Calculated properties

tetragonal CdRhMg4 (space group No. 123) by SCAN+rVV10 → density of states within about 0.2 eV of the Fermi level 0.298 states/eV per atom